Calculated properties

* TmAgSn (space group P63mc, no. 186): DFT-r2SCAN stiffness coefficient c11 150 GPa, stiffness coefficient c12 75.5 GPa, stiffness coefficient c13 41.3 GPa, stiffness coefficient c33 125 GPa, stiffness coefficient c44 52.7 GPa